Simulation summary

We ran PBEsol on the band of the Si-O stretch of OH bonded to Si (mixed with the bend of OH bonded to Si; motion of the slab's own bonds; 9 modes per cell) at the reacting site before the step O-H* + Hf(OiPr)4 → O-Hf(OiPr)3* + iPrOH on (101) surface of α-cristobalite SiO2 with 4.9 Q³ silanols/nm² (cell area 1.6 nm²) (remark: such values missed their lab check in r2SCAN+rVV10) and found that its intensity-weighted band centre (harmonic) is 911 cm⁻¹.